Formula & Symmetry & Case & Theory & Remark & Result \\
\hline
InLiO & P4/mmm & under biaxial strain of +1.5% in the (001) plane & GGA-PBE & - & volume 14 Å³ per atom \\
ordered W$_{0.5}$Mo$_{0.5}$O$_{3}$ & Pmn2$_{1}$ & under biaxial strain of +1% in the (010) plane & rev-vdW-DF2 & - & volume 13 Å³ per atom \\
Nb$_{2}$ZrMoO$_{8}$ & Pmm2 & +3% uniaxial deformation along [010] & GGA-PBEsol & doubtful: the cells may be in different spin or electronic states, so their differences needn't come from the stated change & electronic density of states near the Fermi level (within about 0.4 eV) 0.575 states/eV per atom; spin polarisation of the electronic states near the Fermi level -12.69 %; maximum local spin moment 1.580 μ_B; strain energy -14.70 meV per atom \\
LiAg$_{3}$ & Cmmm & keeping the AuAg$_{3}$ lattice & GGA-PBE & - & electronic density of states near the Fermi level (within about 0.2 eV) 0.306 states/eV per atom; Fermi-surface average of v$_{F}$ 10.53 10⁵ m/s \\
TiPBr & P3m1 & - & PBE+D3(BJ) & doubtful & average electronic part of the relative permittivity 15.69; n$_{∞}$ (orientational average) 3.961 \\
Ba$_{3}$PbTa$_{2}$O$_{9}$ & P$\bar{3}$m1 & - & LDA & - & effective mass of electrons 1.26 m_e \\
Li$_{2}$TiO$_{3}$ & C2/c & under biaxial strain of -0.8% in the (001) plane & optB88-vdW & doubtful & directionally averaged hole effective mass (harmonic mean) 1.288 m_e \\
SiC & Pmm2 & - & r²SCAN & - & electronic density of states near the Fermi level (within about 0.2 eV) 0.140 states/eV per atom \\
Ga2Al2NSb3 & Pm & - & MACE-MPA-0 (machine-learned potential) & - & formation energy -0.1 eV/atom \\
Li$_{4}$Fe$_{3}$NiO$_{8}$ & R$\bar{3}$m & (0001) plane strained biaxially by -3.6%, remaining dimensions unchanged & PET-OMat-S (machine-learned potential) & - & strain energy 21.12 meV per atom; average in-plane stress (tensile positive) -6.952 GPa \\
InGa$_{2}$As$_{3}$ & I$\bar{4}$m2 & under biaxial strain of -1.2% in the (001) plane & PBE+D3(BJ) & without LO-TO splitting & maximum zone-center phonon frequency (no LO-TO splitting) 263 1/cm \\
KCrAs$_{2}$O$_{7}$ & C2 & under biaxial strain of -4.5% in the (001) plane & GGA-PBE & doubtful: the cells may differ in a second way, such as a distortion that only some of them made, so their differences needn't come from the stated change & maximum local spin moment 2.946 μ_B \\